Pt$_{3}$SrSi$_{2}$ in P6$_{3}$/mmc, hexagonal; DFT-r2SCAN; interband ε2 (3 eV) 7.9; interband ε2 (5 eV) 6.6
brownmillerite GaScSr$_{2}$O$_{5}$; GW (G0W0@r2SCAN); calculated band gap 5.2 eV
PtNi$_{12}$Sb$_{3}$ in P4/mmm, tetragonal; DFT-r2SCAN; plasma frequency 2.38 eV; rms Fermi velocity 1.69 ×10⁵ m/s; resistivity times mean free path 19.6 ×10⁻¹⁶ Ω m²; lowest plasma frequency 1.76 eV; highest plasma frequency 2.64 eV; resistivity times mean free path along best axis 16.0 ×10⁻¹⁶ Ω m²
NiSb2O6 in P321; r2SCAN+U; nearest neighbours (Sb–O) 1.97 Å; nearest neighbours (Ni–O) 2.01 Å